First-principles data

With ωB97M-V//r2SCAN+rVV10, we obtain for the reaction O-H* + AlMe2(OiPr) → O-AlMe2* + iPrOH (AlMe2(OiPr) = isopropoxodimethylaluminium) at a full inhibitor layer of aniline (bound by aniline + OH* → C6H6N* + H2O; 4.5 per nm²) on a-Al2O3 (7.2 OH/nm²) (1.11 nm² of surface per supercell) (remark: not checked against measurements; one patch of a glass that a learned potential made; the slab has a lower form) a reaction energy to the adsorbed products, relative to the separated reactants of -0.96 eV and a reaction energy including product desorption, relative to the separated reactants of -0.92 eV.
With ωB97M-V//ωB97X-D3(BJ), we obtain for the Zr⁺ + S⁻ ion-pair channel in gas-phase electron–ZrS collisions (remark: not checked against measurements; a ground state's spin is unsure; spin-contaminated; an atom's spin-orbit lowering may be too small) a thermodynamic energy threshold E_thr at 0 K of 9.88 eV.
With r2SCAN+rVV10, we obtain for a single Ag adatom on Cu(111) (unreacted with the surface) (remark: this method missed its lab check) an energy required to remove the adatom from the surface to vacuum as a free atom of 2.73 eV.
Calculations on Ti_3 on O-terminated TiN(111), O filling every site of the next N layer (without surface reaction) with DFT-PBEsol (remark: the same calculation in r2SCAN+rVV10 missed its lab check; its magnetic state differs between methods; an idealized termination) yield an energy of the heaped or upright form less the flat-lying form of 2.41 eV.
With ωB97X-D3(BJ), we obtain for gaseous AlCl(NH2)2⁻ (doublet, anion of: diamidochloroaluminium) (remark: the ion is at best metastable) a r(Al-Cl) of 2.247 angstrom, an Al–N interatomic distance (central atom to ligand) of 1.842 angstrom, a minimum Cl-Al-N angle of 103 °, a maximum bond angle θ(Cl-Al-N) of 115 ° and a θ(N–Al–N) of 109 °.
With HSE06-D3//r2SCAN+rVV10, we obtain for WCl5 adsorbed on amorphous SiO2 with 4.1 Si-CH3 per nm² (coverage 0.69 per nm², intact) (remark: not checked against measurements; one small patch, and a learned potential made the glass) an adsorption energy E_ads (negative = exothermic) of -0.72 eV.
With HSE06 ΔSCF on r2SCAN geometries, we obtain for the P(Ge)–H(i) pair in zinc-blende SiGe (an ordered alloy, charge 0, atom: Si with 1 P at 2.31 Å and 3 Ge at 2.40 to 2.42 Å, 2.3 Å from the defect) (remark: such values missed their lab check; one k-point can split like atoms by about 0.3 eV; the frozen core may make Si's shifts 10 to 20% too large) a Si 2p core-electron binding energy shift (ΔCEBE) relative to the pristine lattice of 0.40 eV.
With r2SCAN-D4//ωB97X-D3(BJ), we obtain for the gas-phase dissociative ionization e⁻ + AsHPh → AsH + Ph⁺ + 2 e⁻ (remark: not checked against measurements) a thermodynamic energy threshold E_thr at 0 K of 11.21 eV.
Calculations on the aqueous [InCl2(H2O)4]⁺ ion (octahedral, S = 0) with ωB97M-V/SMD//B3LYP-D4 with no outer waters yield an intrinsic atomic orbital partial charge on indium of 1.39 e, an average intrinsic atomic orbital (IAO) charge per Cl ligand of -0.53 e, an IAO group charge averaged over the water ligands of 0.17 e and a q_IAO(most positive H) of 0.442 e.
With optB88-vdW//r2SCAN+rVV10, we obtain for the reaction C5H9O2* + H* → tBuCOOH at a full inhibitor layer of pivalic acid (bound by tBuCOOH + NH2* → C5H9O2* + NH3; 3.4 per nm²) on non-crystalline Si3N4 with 4.3 surface NH2 and 4.3 surface NH per square nanometer (1.16 nm² of surface per supercell) (remark: r2SCAN+rVV10 missed its lab check on layers' densities and losses; its edge-sharing tetrahedra may be unusually reactive; one patch of a glass that a learned potential made; the slab has a lower form) a reaction energy before product desorption of 1.62 eV, an energy of reaction to the separated products of 3.92 eV and a by-product desorption energy of 2.30 eV.
With HSE06 on r2SCAN geometries, we obtain for an O atom (bonded to 1 In and 3 Zn; 2.77 Å from the defect) at an O vacancy holding two H (charge 0; as one H on metal and a hydroxyl; the missing O was bonded to 3 In; nearest metals In at 2.0 Å, In at 2.1 Å, In at 2.3 Å, Zn at 3.0 Å and Zn at 3.2 Å) in InGaZnO4 in the amorphous phase (remark: such values missed their lab check; a learned potential made the glass; it may ionize in a larger cell; includes a lasting rearrangement of the glass) a ¹⁷O quadrupolar coupling constant C_Q of -1.47 MHz.
With rev-vdW-DF2, we obtain for Zn-for-Sn substitution in a freestanding monolayer of SnO (remark: a lower bound, as the guest's own compounds aren't counted; not checked against measurements) an E_form (neutral, Sn-rich, hcp Zn reservoir) of 0.42 eV and an E_form (neutral, O-rich, hcp Zn reservoir) of -2.20 eV.
Calculations on Er(La) in hexagonal La2O3 (using elemental reference phases for the atomic chemical potentials) with rev-vdW-DF2 with HSE06 band edges (remark: the guest's 4f shell is frozen; not checked against measurements) yield a defect formation energy at mid-gap of 0.09 eV and a lowest-formation-energy charge state at midgap of 0.00 e.
Calculations on O-deficient, Mg-doped monoclinic Hf0.5Zr0.5O2 (P21/c), 3.12% of cation sites holding Mg and 1.56% of O sites empty for charge neutrality (polar-phase (001) in-plane lattice, ε∥ = -3%, this phase in its lowest-energy epitaxial orientation, single quasirandom Zr16Hf15MgO63 supercell) with r2SCAN+rVV10 yield a density ρ of 8.075 g cm⁻³ and an effective polar phonon frequency of 373 cm⁻¹.
Calculations on (111)-oriented bixbyite Y2O3 with 1.5 oxygen atoms per nm² of its clean surface exchanged for chlorine at 2 Cl per O (periodic surface cell, 1.94 nm² in area) with r2SCAN+rVV10 yield a pre-modification mean Bader charge of surface Y that becomes bonded to 1 added Cl of 2.19 e, a final-state mean Bader charge of surface yttrium bonded to 1 added Cl of 2.21 e, a mean interatomic distance, prior to modification, along the Y–O back bonds that stay intact, for surface Y binding 1 added Cl of 2.263 angstrom and an avg. Y-O back bond length, modified surface, intact bonds, surface Y with 1 added Cl of 2.267 angstrom.
With RPBE on rescaled r2SCAN geometries, we obtain for an isolated 0.63 nm thick (110) slab of RuAl in Pm-3m (3 monolayers, 300 K, transport along [001]) (remark: not checked against measurements) a Sharvin conductance per unit width of 8.34 G₀/nm, a ballistic conductance per unit cross-sectional area of 1.01 ×10¹⁵ S/m², a Sharvin conductance per unit area relative to the bulk value of 0.813 and a bulk-normalized conductivity (CRTA, same τ as bulk) of 0.544.
With harmonic transition-state theory on RPBE//rev-vdW-DF2, we obtain for the reaction HCOOH* → HCO* + OH* on Ru(0001) precovered with 1.3 (EtCp) per nm² (slab area 1.59 × 10⁻¹⁴ cm² per cell) (remark: any barrier to entering the layer is left out) a log10(sr) at 300 °C, with sr the reactive sticking coefficient without blocking by the layer of -8.7.
With HSE06 (relaxed in HSE06), we obtain for an O vacancy in amorphous In-Ga-Zn oxide (In:Ga:Zn = 2:3:1) (174-atom sample no. 8, Fermi level at the conduction band minimum, against ½O2) (remark: a learned potential made the glass; not checked against measurements) a formation energy of the energetically most favourable site, charge 0 of 2.32 eV.
Calculations on the reaction CHCHCC* → C2H2* + C2* on Si-terminated CoSi2(111) with r2SCAN+rVV10//rev-vdW-DF2 (remark: the same calculation in rev-vdW-DF2 missed its lab check) yield an activation barrier relative to the adsorbed reactant of 0.96 eV.
With ωB97M-V//r2SCAN+rVV10, we obtain for the etch step CH3F(g) → CH3 (on 1 O) + F (on 1 Hf) (CH3F breaking its C-F bond) on clean amorphous HfO2 surface (periodic surface cell, 1.19 nm² in area) (remark: not checked against measurements; one patch of a glass that a learned potential made) an adsorption energy of the unreacted molecule (negative = exothermic) of -1.08 eV and a reaction energy from the separated reactants to the product of -1.96 eV.
Calculations on gaseous GeCl3(dmae) (name: trichloro(2-dimethylaminoethoxy)germane) with ωB97M-V//ωB97X-D3(BJ) yield a proportion of Cl 3p character in the extra electron's orbital at the rearranged anion geometry of 42 %, a proportion of Ge 4s character in the extra electron's orbital at the rearranged anion geometry of 30 %, a proportion of Ge 4p character in the extra electron's orbital at the rearranged anion geometry of 13 %, a proportion of O 2p character in the extra electron's orbital at the rearranged anion geometry of 4 % and a r_rms of the excess-electron orbital (rearranged anion) of 2.3 angstrom.
Calculations on the reaction MoH2Cp2* + H* → MoHCp2* + H2* on Mo(110) precovered with 4.6 H per nm² (slab area 1.75 × 10⁻¹⁴ cm² per cell) with rev-vdW-DF2 (remark: this method missed its lab check on clean surfaces' barriers; only an estimate, as no saddle converged) yield a transition-state energy relative to the separately adsorbed reactants of 2.34 eV.
Calculations on Ru(Ta) in Ta in Im-3m with DFT-r2SCAN yield a relaxation volume V_rel calculated with a supercell of 216 lattice sites of -5.8 Å^3, a shortest defect–Ta distance of 2.80 angstrom and a net atomic charge of the Ru defect atom from Bader analysis of -1.45 e.
With LAK, we obtain for interstitial H in a stack of monoclinic HfO2(010) between W(110) electrodes with 5.6 more O per nm² (sheet concentration of 9.4×10¹³ cm⁻² in monoclinic-phase HfO2, located 10.4 Å from the electrode's outer atomic plane at interface 1) (remark: one site in one model; only one void was searched; not checked against measurements) a ΔEf at the gate-electrode Fermi level, H2 molecules as reference of 1.53 eV.